formula; space group; system; method; result
BaCa4TeSe4; C2/m; -; r2SCAN meta-GGA; E_f -2.2 eV/atom
LaNi6Cu6; C2/m; Co_Ni defect (12-fold site), 1 out of 12; r2SCAN meta-GGA; substitution energy E_sub 0.4 eV